First-principles data

With r²SCAN, we obtain for monoclinic (P21/c) HfO2 with Si on 6.25% of the cation sites (clamped to the polar phase's (111) plane at 0% biaxial strain, in its own lowest orientation, one quasi-random Hf30Si2O64 cell) (remark: not checked against measurements; the monoclinic phase is strongly distorted) an energy relative to the polar Pca21 film of -10.1 meV per formula unit.
Calculations on Al on Hf's site next to C on O's site in HfZrO4 (Pc) (an ordered alloy, in its lowest form at each charge) with HSE (remark: not checked against measurements) yield a change in formation energy at a hydrostatic volume change of -1.5% (charge +3, Fermi level at the valence band top) of 86 meV, a change in formation energy at a hydrostatic volume change of +1.5% (charge +3, Fermi level at the valence band top) of -110 meV, a change in formation energy at -2% biaxial strain in the (001) plane (charge +3, Fermi level at the valence band top) of 197 meV, a change in formation energy at +2% biaxial strain in the (001) plane (charge +3, Fermi level at the valence band top) of -350 meV, a change in formation energy at -1% strain under uniaxial stress along [100] (charge +3, Fermi level at the valence band top) of 80 meV and a change in formation energy at +1% strain under uniaxial stress along [100] (charge +3, Fermi level at the valence band top) of -80 meV.
With transition-state theory on RPBE with r2SCAN+rVV10's prefactor, we obtain for one adsorbed Cl atom on an Ru(0001) substrate (remark: the same calculation in r2SCAN+rVV10 missed its lab check on barriers) a rate per path of hopping in the easiest direction (25 °C) of 5.5e+09 s⁻¹, a rate per path of hopping in the easiest direction (100 °C) of 2e+10 s⁻¹ and a rate per path of hopping in the easiest direction (250 °C) of 9e+10 s⁻¹.
With GGA-PBEsol, we obtain for Sb on Ni's site in MnP-type NiSi (Pnma) (remark: not checked against measurements) a relaxation volume of 17.0 Å³, a slope of the formation energy with tensile biaxial strain in the (001) plane of -292 meV/% and a slope of the formation energy with tensile strain under uniaxial stress along [100] of -32 meV/%.
Calculations on an O atom (bonded to C, and to Ir of the surface) of intact adsorbed Mo(CO)6 on Ir(111) with one fcc-bound O atom per four top-layer Ir atoms (2×2 periodicity) (areal coverage of 0.98 per square nanometer) with r2SCAN on r2SCAN+rVV10 geometries (remark: partly dissociated, with a bond stretched by over 18%; at best metastable, as a reacted form is lower; a bond of the surface opens) yield a Bader charge of O (ground state) of -1.12 e, a Bader charge of O (with the core hole, counting its charge) of -0.71 e and an adsorbate's gain of Bader electrons with the core hole (which overstates the charge transfer) of 0.74.
Calculations on the reaction O-H* + AlMe2(OiPr) → O-AlMe(OiPr)* + CH4 (first ligand exchange) on hydroxylated (101) surface of α-cristobalite SiO2, 4.9 OH nm⁻², all single silanols (cell cross-section 1.63 nm² parallel to the surface) with transition-state theory on HSE06-D3(BJ)//r2SCAN+rVV10 (remark: r2SCAN+rVV10 missed its lab check on barriers) yield a log10 of the rate constant of crossing the barrier in s⁻¹ (from the adsorbed state, 100 °C) of 6.9, a log10 of the rate constant of crossing the barrier in s⁻¹ (from the adsorbed state, 200 °C) of 8.3, a log10 of the rate constant of crossing the barrier in s⁻¹ (from the adsorbed state, 300 °C) of 9.2 and a log10 of the rate constant of crossing the barrier in s⁻¹ (from the adsorbed state, 400 °C) of 9.9.
With scalar-relativistic ωB97M-V, we obtain for an isolated system of one neutral palladium atom and one neutral barium atom (most stable electronic state found, E = 0 for the dissociated atoms) (remark: not checked against measurements) an interaction energy (0.8 Å apart) of 699.2 eV, an interaction energy (0.9 Å apart) of 440.4 eV, an interaction energy (1 Å apart) of 273.6 eV, an interaction energy (1.1 Å apart) of 169.8 eV, an interaction energy (1.2 Å apart) of 105.9 eV and an interaction energy (1.3 Å apart) of 66.34 eV.
Calculations on Te on C's site in 4H-SiC (P63mc) (4H polytype, quasi-cubic (k) C site, neutral) with r²SCAN yield an on-site force constant of Te (softest direction) of 20.7 eV/Å², an on-site force constant of Te (intermediate direction) of 24.9 eV/Å² and an on-site force constant of Te (stiffest direction) of 25.6 eV/Å².
With r2SCAN+rVV10//rev-vdW-DF2, we obtain for BBB adsorbed on Co/Si-terminated CoSi(100) (remark: the same calculation in rev-vdW-DF2 missed its lab check; the surface itself rearranges; an adsorbed atom has sunk below the surface; the slab's lower magnetic state isn't used) a formation energy (against BH3(g) and H2(g)) of -1.93 eV.
With r2SCAN+rVV10, we obtain for the band of the symmetric B-H stretch of BH2 bonded to Ge and Si (one mode per cell) at the reacting site after the step BH3(g) → BH2* + H* (at the two atoms of one dimer (bare Si and bare Ge)) on Si(001)-(2×1) slab with the remaining surface sites passivated by hydrogen (cell covering 2.4 square nanometres) (remark: the product may have lower forms) a harmonic wavenumber of 2473 cm-1, an anharmonic wavenumber (Morse estimate) of 2370 cm-1 and a harmonic wavenumber with D in place of H of 1787 cm-1.
Calculations on the reaction EtI → I* + C2H5* (EtI = iodoethane) on clean Mo(110) (cell footprint 1.12 nm²) with r2SCAN+rVV10 (remark: this method missed its lab check on barriers; a lower path may exist) yield an activation barrier (from the adsorbed state) of 0.09 eV and a transition-state energy (relative to the separated reactants) of -1.47 eV.
With HSE06 on r2SCAN geometries, we obtain for an O atom (bonded to 1 In and 2 Ga; 3.30 Å from the defect) at an O vacancy holding one H (charge +1; as H on metal; the missing O was bonded to 3 In and 1 Ga; nearest metals In at 2.2 Å, Ga at 2.3 Å, In at 2.3 Å, In at 2.7 Å and Ga at 3.6 Å) in InGaZnO4 (amorphous) (remark: such values missed their lab check; a learned potential made the glass) a quadrupole coupling C_Q of ¹⁷O of 5.12 MHz.